Computed values

Q: What does PET-MAD-S 1.6 (machine-learned potential) give for W2MoSiC4 [P3m1] (P3m1 atomic arrangement with 30% mixed pairs)?
A: The polycrystalline shear modulus in the Voigt-Reuss-Hill approximation is 44.12 GPa, the Young's modulus E in the Hill approximation is 124.7 GPa, the C11 is 317.3 GPa, the C12 is 163.6 GPa, the C13 is 184.1 GPa and the C33 is 520.7 GPa.

Task: estimate the LDA result for LaPbBi2 [P4/mmm].
Answer: polycrystalline shear modulus in the Voigt-Reuss-Hill approximation 21.94 GPa, Young's modulus E in the Hill approximation 58.79 GPa, C11 76.47 GPa, C12 51.37 GPa, C13 52.62 GPa and C33 85.44 GPa

Task: estimate the r2SCAN+rVV10 result for CoZr4N5 [I4/m] (remark: not the ground state).
Answer: atomic volume 11.6 A^3/atom

Q: What does HSE06 give for ZrNH [P4222]?
A: The calculated VBM–CBM gap is 1.13 eV.

Task: estimate the HSE06 result for MnFeCo2Pt6 [P2_1/m] (remark: not the ground state).
Answer: electronic DOS in a window of about ±0.4 eV centered on the Fermi energy 0.352 states/eV per atom, spin polarization near the Fermi level -13.31 % and highest spin magnetic moment among all atomic sites 4.268 Bohr magnetons

Q: What does SevenNet-l3i5 (machine-learned potential) give for ZrPd2Si3 [I4/mmm]?
A: The formation energy is -0.59 eV per atom.

Task: estimate the HSE06 result for wurtsalt ZnZrN2 [P3m1].
Answer: calculated VBM–CBM gap 3.24 eV

Q: What does TASK give for GePbC [I4_1md]?
A: The electronic DOS in a window of about ±0.2 eV centered on the Fermi energy is 0.421 states/eV per atom.

Task: estimate the WC result for D022 VAl3 [I4/mmm].
Answer: electronic DOS in a window of about ±0.2 eV centered on the Fermi energy 0.252 states/eV per atom and average Fermi velocity 2.004 10⁵ m/s

Task: estimate the PBEsol result for RbCo3O6 [C2/m] (biaxially strained by +2% in the (010) plane, cell otherwise fixed).
Answer: mean nearest-neighbour (NN) spacing 1.976 Å, shortest O–neighbor distance in the first coordination shell 1.873 Å and maximum distance from O to its first-shell neighbors 1.886 Å

Q: What does PBEsol give for Ru2PtNiAl4 [P4mm]?
A: The electronic DOS in a window of about ±0.2 eV centered on the Fermi energy is 0.436 states/eV per atom.

Task: estimate the r2SCAN result for Zr2MnZn [P4/mmm] (external pressure of 2.5 GPa).
Answer: atomic volume 16.8 A^3/atom

Task: estimate the PET-OMat-S (machine-learned potential) result for Y2MnCuSi4 [Amm2] (remark: without LO-TO splitting).
Answer: ω_max(Γ) 414 cm-1

Task: estimate the PBEsol result for Ca2Ag3Ga [R-3m] (remark: without LO-TO splitting).
Answer: ω_max(Γ) 198 cm-1

Task: estimate the r2SCAN result for PbSrInSbO6 [F-43m].
Answer: conduction-band effective mass 0.26 m₀

Task: estimate the PET-MAD-S 1.6 (machine-learned potential) result for YHfSb [P4/nmm].
Answer: atomic volume 25.1 A^3/atom

Q: What does PET-OMat-S (machine-learned potential) give for ordered Sr0.5Ca0.5Te2 [P4/nbm] (-0.8% strain applied along the [110] axis)?
A: The atomic volume is 33.4 A^3/atom.

Task: estimate the HSE06 result for BaSr2MgTe4 [P-1].
Answer: formation energy -1.66 eV per atom

Task: estimate the r2SCAN result for RbTl3I4 [Cmmm].
Answer: bulk modulus 15 GPa

Task: estimate the PBEsol result for purple plague (AuAl2) [Fm-3m] (-1% biaxial strain in the (111) plane).
Answer: calculated VBM–CBM gap 0.00 eV
Experimentally, unstrained AuAl2 (Fm-3m) has a band gap of 0 eV (a metal, no gap).

Task: estimate the r2SCAN+rVV10 result for BaIrPtO6 [P312].
Answer: net magnetization 0.33 μB/atom

Task: estimate the rMS-RPBEl result for Ta3MoN2 [P3m1] ((0001) biaxial strain, ε = -3%).
Answer: electronic DOS in a window of about ±0.2 eV centered on the Fermi energy 0.467 states/eV per atom, elastic strain energy 19.00 meV atom⁻¹ and direction-averaged in-plane stress σip (positive for tension) -8.075 GPa

Q: What does r2SCAN give for IrPt5 [C2/m] (external pressure of 8 GPa)?
A: The maximum distance from Pt to its first-shell neighbors is 2.798 Å and the volume change is -2.572 %.

Task: estimate the PBEsol result for Ga3Sb2 [R-3m].
Answer: formation energy 0.05 eV per atom